{"formula": "CsBaIrH6", "sg": "F-43m", "case": "(110) surface, 11.7 Å film", "xc": "vdW-DF3-opt1", "remark": "doubtful: it includes the strain energy of another functional's geometry", "surface energy [J/m2]": 0.34}
{"formula": "Ag₅Al₂", "sg": "I4/mmm, #139", "case": "(110) surface plane, 10.8 Å thin film", "xc": "DFT-LDA", "remark": "doubtful: it includes the strain energy of another functional's geometry", "surface energy [J/m2]": 1.34}
{"formula": "ZrRhAs", "sg": "P-62m, #189", "case": "(10-10) surface plane, 17.2 Å thin film", "xc": "DFT (PBEsol)", "remark": "doubtful: the cell's symmetry or starting geometry may have kept it from a lower structure", "surface energy [J/m2]": 2.17}
{"formula": "PdNiIn₃", "sg": "P-3m1, #164", "case": "(10-10) surface plane, 15.4 Å thin film", "xc": "HSE06 hybrid DFT", "remark": "doubtful: it includes the strain energy of another functional's geometry", "surface energy [J/m2]": 1.25}